Simulation summary

Calculations on a (100)-oriented surface of In5Bi2Te in I4/mcm with r2SCAN+rVV10 yield a surface energy σ of 0.45 J m⁻².
Calculations on Sc4TaRu5 in P4/mmm with Eliashberg theory (on r2SCAN's linear response, with PBEsol's spin-orbit correction) yield an electronic heat capacity coefficient calculated with r2SCAN, after any correction for spin-orbit interaction of 14.07 mJ/(mol K²), a Tc (anisotropic Eliashberg, r2SCAN, any SOC correction included) of 0.0 K, an EPC constant λ of 0.22, a r2SCAN-based isotropic Migdal–Eliashberg critical temperature corrected for spin-orbit interaction where applicable of 0.0 K, a λ⟨ω²⟩ (r2SCAN, with any SOC correction) of 108 meV² and an electron-phonon-coupling-weighted log-average phonon energy of 18.8 meV.
With Boltzmann equation in r2SCAN, we obtain for ZnAs2 in P21/c a coherence fraction κC/(κP + κC) at room temperature from r2SCAN BTE calculations of 1.98 %, a lattice thermal conductivity anisotropy ratio κ_max/κ_min at room temperature (BTE, r2SCAN) of 1.31, a lowest directional κL at room temperature (r2SCAN, phonon BTE) of 9.36 W/m·K, a mean relative phonon linewidth at room temperature (r2SCAN) of 1.0 % and a r2SCAN BTE lattice thermal conductivity at room temperature, averaged over x, y and z of 10.42 W/m·K.
Calculations on chalcopyrite AgGaTe2 with r2SCAN yield a modulus of elasticity in shear of 18 GPa and a Young's modulus E of 47 GPa.
Calculations on a (110)-oriented surface of Ag2NiF6 in P42/mnm with r2SCAN yield a surface energy σ of 0.48 J m⁻².
Calculations on Ba4Nb2O9 in P63/m with r2SCAN yield a bulk modulus B of 81 GPa.
Calculations on antiperovskite Cr3GaN with PBEsol yield a bulk modulus B of 262 GPa.
With r2SCAN+rVV10, we obtain for wurtz-stannite Li2CdSnS4 a total magnetic moment per atom of 0.00 μB per atom.